Calculated properties

PrBi7Ti6O24 (P1) by DFT-r2SCAN => volume 12.9 Å³/atom
galena (lead sulfide) (Fm-3m) by QSGW with the vertex => band gap by QSGW with the vertex 0.78 eV, least direct gap by QSGW with the vertex 0.78 eV [observed: band gap 0.42 eV (NaCl type, 300 K, direct), smallest direct gap 0.41 eV (rocksalt, 300 K, direct)]
AlTaO4 (Pbcn) by DFT-r2SCAN => calculated least direct gap 3.96 eV
TiP-type HfAs by DFT-r2SCAN => volume 19.7 Å³/atom
Sn$_{4}$RhBa(0 1 0) slab (Cmcm) by RPBE => work function 3.83 eV
TiDySi(0 0 1) slab (P4/nmm) by RPBE (remark: on (001), next to Dy and Si) => barrier to splitting gaseous N2 in RPBE 0.52 eV, transition-state energy for splitting N2 in RPBE 0.524 eV
Ni$_{7}$O$_{8}$ (Fm-3m) by r2SCAN+U+rVV10 => volume 9.4 Å³/atom
Sb$_{2}$F$_{7}$(0 1 1) slab (P2$_{1}$/m) by r2SCAN+rVV10 => surface energy 0.27 J/m2
Al$_{10}$Sr$_{5}$Si$_{14}$O$_{48}$ (P1) by DFT-r2SCAN => volume 13.6 Å³/atom
CdMg$_{2}$Te$_{3}$ (Cc) by r2SCANh => formation energy -0.94 eV/atom
Sr2Rh2Cu (Immm) by DFT-r2SCAN => volume 22.2 Å³/atom
Sr4Ca11CrO16 (I4/mmm) by r2SCAN0 => volume 14.4 Å³/atom
orthorhombic calcium chloride (Pnnm) by r2SCAN+U ΔSCF, scaled to measurement => estimated energy of Ce³⁺'s lowest 4f-5d absorption 3.65 eV
Al$_{3}$Au$_{2}$Sr (C2/m) by DFT-r2SCAN => magnetic moment 0.00 μB/atom
Tl$_{8}$Ba(1 1 -2) slab (I4/mmm) by r2SCAN+rVV10 => work function 3.43 eV
Sr4MnPdO8 (Cmmm) by DFT-r2SCAN => elongation of the equilibrium shape 1.01, flatness of the equilibrium shape 1.44, share of the equilibrium shape on its main form of face 44 %, mean surface energy of the equilibrium shape 0.939 J/m², formation energy of a 5 nm particle -2.288 eV per atom, sphericity of the equilibrium shape 0.85